Calculated properties

HfBCl [P-3m1], neutral Cl vacancy / r2SCAN+rVV10 / energy of a vacancy of the most electronegative element 3.77 eV / change of the net moment by a vacancy 0.00 μB